Computed values

Within PBE, Al$_{3}$Sc alloyed with 1.55% Ta occupying Sc sites is found to have an antiphase boundary energy on the cross-slip plane of 312 mJ/m², a change of the lattice constant by the solute of -0.217 % and a site-exchange energy of 2.62 eV.